Calculated properties

anatase titanium dioxide, titanium vacancy defect paired with a substitutional tungsten impurity at the titanium site, in the lowest-lying minimum on its diffusion path / DFT-r2SCAN (remark: not checked against measurements) / lowest principal value of the elastic dipole (positive if it expands the crystal) (charge -2, Fermi level at the valence band top) -2.0 eV / middle principal value of the elastic dipole (positive if it expands the crystal) (charge -2, Fermi level at the valence band top) 9.1 eV / highest principal value of the elastic dipole (positive if it expands the crystal) (charge -2, Fermi level at the valence band top) 13.0 eV
the reaction Al(N(CH3)2)2* + RuCl2(CO)3* → Al(N(CH3)2)2Cl* + RuCl(CO)3* on Al-terminated RuAl(100) / rev-vdW-DF2 (remark: this method missed its lab check; close to its periodic image, so may depend on the cell's size; a lower path, on which other bonds change too, may exist; a lower minimum lies just before the saddle) / activation barrier from the separately adsorbed reactants 0.15 eV
otherwise H-covered Si(001)-2×1, reaction PH3(g) → PH2* + H* (dissociative adsorption; PH2 goes to the Si atom and H to the Ge atom) at the two atoms of one dimer (bare Si and bare Ge), 2.36 nm² cell / transition-state theory on r²SCAN+rVV10 (remark: this method missed its lab check on barriers) / log10 of the rate constant of crossing the barrier in s⁻¹ (from the adsorbed state, 1000 °C) 10.0
borophosphosilicate glass (BPSG) with 3 B and 2 P atoms per 14 Si atoms (Si<sub>28</sub>B<sub>6</sub>P<sub>4</sub>O<sub>75</sub> cell), one HCl molecule, saddle point at one cell's bottleneck, ring of 5 Si + 1 B + 1 P + 7 O, center 2.17 Å from the closest atom of the pristine glass, closest contact d(H–O) = 1.82 Å / r²SCAN+rVV10 (remark: the glass is a bond-switching model; for the intact gas, which may also react with the glass) / harmonic wavenumber of the guest with the glass held still (highest mode) 2280 cm-1 / harmonic wavenumber of the guest with the glass held still (2nd highest mode) 750 cm-1 / harmonic wavenumber of the guest with the glass held still (3rd highest mode) 690 cm-1 / harmonic wavenumber of the guest with the glass held still (4th highest mode) 260 cm-1 / harmonic wavenumber of the guest with the glass held still (5th highest mode) 210 cm-1